compound & symmetry & theory & result \\
\hline
Y$_{2}$ZnGa$_{3}$ & Pmm2 & DFT (r2SCAN) & reflectance dip wavelength 550 nm; reflectivity at the bottom of the spectral dip 44 % \\
Zr$_{6}$NbRh$_{5}$ & Immm & DFT (r2SCAN) & plasma energy 3.58 eV; root-mean-square Fermi velocity 3.40 ×10⁵ m/s; ρ$_{0λ}$ product 14.3 ×10⁻¹⁶ Ω m²; minimum plasma energy ħω_p 3.14 eV; maximum plasma frequency 4.02 eV; resistivity × MFP along the best axis 11.9 ×10⁻¹⁶ Ω m² \\
Rb$_{3}$W$_{2}$Cl$_{9}$ & P6$_{3}$/mmc & r2SCAN+U+rVV10 & compression modulus 18 GPa \\
Sr$_{2}$CuP$_{2}$ & C2/m & DFT (r2SCAN) & reflectance at 450 nm 36 %; reflectance at 550 nm 37 %; reflectance at 633 nm 36 %; reflectance at 650 nm 37 % \\
Tb$_{2}$Au$_{2}$Sn & P4/mbm & DFT (r2SCAN) & reflectance at 450 nm 54 %; reflectance at 550 nm 61 %; reflectance at 633 nm 60 %; reflectance at 650 nm 60 % \\
Zr4MoZn3 & P4/mmm & DFT (r2SCAN) & plasma energy 3.43 eV; root-mean-square Fermi velocity 3.73 ×10⁵ m/s; ρ$_{0λ}$ product 16.3 ×10⁻¹⁶ Ω m²; minimum plasma energy ħω_p 2.64 eV; maximum plasma frequency 3.77 eV; resistivity × MFP along the best axis 14.0 ×10⁻¹⁶ Ω m² \\
Zr$_{2}$Pd$_{4}$GaAl & P$\bar{3}$m1 & DFT (r2SCAN) & number of 4d electrons per zirconium atom in filled states 2.8; band center ε_4d − E$_{F}$ of occupied Zr states -2.41 eV; number of 4d electrons per palladium atom in filled states 9.2; band center ε_4d − E$_{F}$ of occupied Pd states -3.78 eV; number of 4s electrons per gallium atom in filled states 1.2; band center ε_4s − E$_{F}$ of occupied Ga states -6.84 eV \\
LiZnAlF6 & P-31c & DFT (r2SCAN) & hole effective mass m$_{h}$* in the (001) plane 12 m_0; hole effective mass along [001] 23 m_0 \\
CuGe$_{12}$Si$_{16}$P$_{3}$ & P1 & hybrid DFT (HSE06) & calculated minimum direct band gap 0.80 eV; bandgap calculated with spin–orbit coupling (SOC) 0.58 eV \\
BaPt5Si2 & Immm & DFT (r2SCAN) & interband part of Im ε(ω) at a photon energy of 0.5 eV 47; interband part of Im ε(ω) at a photon energy of 0.75 eV 41; interband part of Im ε(ω) at a photon energy of 1 eV 38; interband part of Im ε(ω) at a photon energy of 1.25 eV 30; interband part of Im ε(ω) at a photon energy of 1.5 eV 26; interband part of Im ε(ω) at a photon energy of 2 eV 19 \\
Hf$_{4}$CN$_{3}$ & R$\bar{3}$m & DFT (r2SCAN) & ratio of absorption cross-section to particle volume for a small sphere suspended in water at wavelengths of 400 to 700 nm 53 μm²/μm³; ratio of absorption cross-section to particle volume for a small sphere suspended in water at wavelengths of 700 to 1350 nm 1.1 μm²/μm³ \\
LaCoRuB2 & I-4m2 & DFT (r2SCAN) & average QTAIM atomic volume of La 21.2 Å^3; average QTAIM atomic volume of Co 12.0 Å^3; average QTAIM atomic volume of Ru 16.4 Å^3; average QTAIM atomic volume of B 11.6 Å^3 \\
KAgRe$_{2}$O$_{8}$ & C2/m & DFT (r2SCAN) & electron effective mass along the b axis 2.5 m_0; effective mass m$_{n}$* for electrons 16° away from the a axis 3.6 m_0; electron effective mass at 16° from the normal to the ab plane 5.7 m_0 \\
SrNi$_{4}$Sn$_{6}$ & I$\bar{4}$2m & DFT (r2SCAN) & Fermi-level density of states g(E$_{F}$) in the presence of SOC 0.54 per eV per atom \\
MgPt$_{3}$Zn$_{2}$ & Cmmm & DFT (r2SCAN) & Fermi-level DOS projected onto Pt 5d orbitals (per eV per Pt atom) 0.17; Fermi-level DOS projected onto Zn 3d orbitals (per eV per Zn atom) 0.008 \\
Nd$_{4}$GeO$_{8}$ & Pnma & DFT (r2SCAN) & number of 2p electrons per oxygen atom in filled states 4.9; occupied O 2p band center relative to the valence band maximum -1.83 eV \\
MnFe$_{6}$Co & R$\bar{3}$m & DFT (r2SCAN) & ρλ product along the least favorable axis 14.8 ×10⁻¹⁶ Ω m²; current spin polarisation P 80 % \\
K$_{2}$VPN$_{4}$ & I$\bar{4}$ & r2SCAN+SOC & energy separation of the spin-split valence bands 0.00 meV; conduction-electron spin splitting 34 meV \\
SrNiSi & Pnma & DFT (r2SCAN) & interband part of Im ε(ω) at a photon energy of 3 eV 7.1; interband part of Im ε(ω) at a photon energy of 5 eV 5.2 \\
Ga3AlO6 & P-1 & DFT (r2SCAN) & number of 2p electrons per oxygen atom in filled states 5.0; occupied O 2p band center relative to the valence band maximum -2.57 eV \\
Ag$_{2}$ScTe$_{3}$ & P2$_{1}$/m & r2SCAN+rVV10 & EFG V$_{zz}$ (Sc) 1.71 ×10²¹ V/m²; Sc-site field-gradient asymmetry parameter 0.70; absolute value of the nuclear quadrupole coupling constant of scandium 9.12 MHz; maximum scandium nuclear quadrupole resonance (NQR) frequency 1.85 MHz \\
BaPbZn$_{2}$F$_{8}$ & I$\bar{4}$ & DFT (r2SCAN) & electron effective mass m$_{n}$* (density of states) 0.79 m_0; effective conduction band density of states (300 K) 1.8e+19 cm^-3; energy separation between the two lowest conduction bands 1.21 eV; hole effective mass 3.8 m_0; hole density-of-states effective mass 10 m_0; effective density of states for holes at T = 300 K 8.1e+20 cm^-3 \\
NbPd4In & C2/m & DFT (r2SCAN) & C44 78.6 GPa; C55 55.6 GPa; C66 53.9 GPa; C15 -15.8 GPa; C25 -17.3 GPa; C35 24.9 GPa \\
Ba3Pd2ScO9 & P-3m1 & DFT (r2SCAN) & magnetic moment 0.1 μB per atom \\
TiPd2Pt3 & Cmmm & DFT (r2SCAN) & Fermi-level density of states g(E$_{F}$) in the presence of SOC 0.67 per eV per atom \\
Sn$_{4}$SbSeS$_{2}$ & P2/m & r2SCAN+rVV10 & reflectance dip wavelength 480 nm; reflectivity at the bottom of the spectral dip 61 % \\
SrErCuS$_{3}$ & Cmcm & DFT (r2SCAN) & C44 0.6 GPa; C55 38.9 GPa; C66 47.9 GPa \\
CsErGeSe3 & P21/m & r2SCAN+rVV10 & electron effective mass along the b axis 0.16 m_0; effective mass m$_{n}$* for electrons 4° away from the a axis 2.2 m_0; electron effective mass at 4° from the normal to the ab plane 21 m_0 \\
Y$_{5}$Co & C2/m & DFT (r2SCAN) & volume 29 A^3/atom \\
AgBiNiF$_{6}$ & P$\bar{3}$1c & r2SCAN+U & paramagnetic Curie temperature θ$_{p}$ -1.5 K \\
MoSnSb & Fddd & DFT (r2SCAN) & number of 4d electrons per molybdenum atom in filled states 5.5; band center ε_4d − E$_{F}$ of occupied Mo states -2.56 eV; number of 5s electrons per tin atom in filled states 1.4; band center ε_5s − E$_{F}$ of occupied Sn states -7.45 eV; number of 5p electrons per tin atom in filled states 2.5; band center ε_5p − E$_{F}$ of occupied Sn states -3.45 eV \\
CaCoGa & P4/nmm & DFT (r2SCAN) & avg. spin mag. moment per Co (own + induced) 1.17 Bohr magnetons \\